Crystal	Space group	System	Theory	Remark	Result
CHCHCHCCH adsorbed on Co/Si-terminated CoSi2(110)	-	-	rev-vdW-DF2	this method missed its lab check	ΔE_form (ref. CH4(g) and H2(g)) 5.10 eV
O vacancy near the HfO2/In-terminated InP(001) interface	-	1.2 Å into the amorphous HfO2 from interface 1, the upper cation-terminated (001) face of InP against HfO2, at a site bonded to 2 Hf + 1 In	HISS	one site in one model; a metastable level in HSE06; the same calculation in HSE06 missed its lab check	thermodynamic charge transition level ε(+1/0) referenced to the InP valence band maximum 1.27 eV
a-In-Ga-O (cation ratio In:Ga = 1:5)	-	O atom (bonded to 2 Ga; 3.11 Å from the defect) at interstitial H (charge -1; as a hydroxyl; nearest metals Ga at 2.6 Å, In at 2.7 Å, Ga at 2.8 Å, Ga at 3.1 Å and Ga at 3.2 Å)	HSE06 on r2SCAN geometries	such values missed their lab check; a learned potential made the glass; metals trap two of the electrons, and in HSE06 such forms are almost never as stable as charge +1; includes a lasting rearrangement of the glass	¹⁷O NMR quadrupolar coupling parameter C_Q -7.58 MHz
Ge-I	-	(F_i + Si_Ge) complex, at the measured lattice, charge +1, C1 symmetry, atom: the defect's F, with 1 Si and 1 Ge as neighbours	r2SCAN meta-GGA	-	valence angle ∠(Si–F–Ge) 159 deg
a-In-Ga-O (cation ratio In:Ga = 2:1)	-	In atom (bonded to 6 O; 3.02 Å from the defect) at an O vacancy holding two H (charge 0; as two H on metals; the missing O was bonded to 1 In and 2 Ga; nearest metals Ga at 1.9 Å, Ga at 2.0 Å, In at 2.5 Å, In at 3.1 Å and In at 3.3 Å)	HSE06 on r2SCAN geometries	such values missed their lab check, which had only other elements; a learned potential made the glass; the sign means little, as η is near 1	¹¹⁵In C_Q 227 MHz
TaN	P-62m	Be_Ta defect, lowest-energy inequivalent site, rich limits bounded by the elemental phases or spontaneous vacancy formation, competing compounds not considered	r2SCAN meta-GGA	not checked against measurements; may not be converged with the cell's size	heat of solution of bulk beryllium at the Ta-rich limit 2.15 eV; heat of solution of bulk beryllium at the N-rich limit -0.55 eV
amorphous SiOₓ with x = 1.5 (modelled as Si44O66)	-	one NH3 molecule	transition-state theory on r2SCAN on r2SCAN+rVV10 geometries	not checked against measurements; the glass is a bond-switching model; may hold only below about 10^3 Pa; for the intact gas, which may also react with the glass; uncertain by an order of magnitude or more; a real film may be far more permeable; in some cells a lower path may be missing, or the gas only turns or shifts at the saddle, or one of the path's saddles is unconfirmed, so the barrier may be too low	base-10 logarithm of the dilute-gas permeability P in mol/(m s Pa) at 25 °C, median across 5 cells -33.5
otherwise clean InN(10-10)	-	reaction C2H5* + H* → C2H6(g) (recombinative desorption) at two bonded surface atoms (In-C2H5 and N-H), 1.61 nm² cell	RPBE//r2SCAN+rVV10	not checked against measurements	overall reaction energy, products separated 0.96 eV; ΔE_rxn (adsorbed products, before desorption) 1.15 eV; desorption energy of the gas-phase product -0.19 eV